transition-state theory on r²SCAN+rVV10 (no better than guessing on published processes) run on pair of bare Cu(111) and, as its reference, amorphous HfO2 with 6.7 OH/nm², initial uptake of methoxo(methyl)bis(methylcyclopentadienyl)hafnium after the inhibitor acetylacetone (enol) (100 Pa; a layer with a one-molecule gap in each cell wherever it stays), precursor partial pressure 10 Pa (remark: this method missed its lab check on sticking probabilities; first steps on ideal surfaces, not a film's selectivity; one patch of a glass that a learned potential made; the limits are for a further step that takes 1 s or no time; this approach missed its lab check on selectivity; uptake on Cu(111) is rough; uptake on HfO2 is rough) finished: lower bound on the orders of magnitude by which uptake is faster on Cu(111) than on HfO2 at 150 °C = 9.9, lower bound on the orders of magnitude by which uptake is faster on Cu(111) than on HfO2 at 250 °C = 6.0, lower bound on the orders of magnitude by which uptake is faster on Cu(111) than on HfO2 at 350 °C = 3.3, orders of magnitude by which uptake on Cu(111) is faster than on HfO2 at 150 °C, upper limit = 12.8, orders of magnitude by which uptake on Cu(111) is faster than on HfO2 at 250 °C, upper limit = 10.6, orders of magnitude by which uptake on Cu(111) is faster than on HfO2 at 350 °C, upper limit = 9.2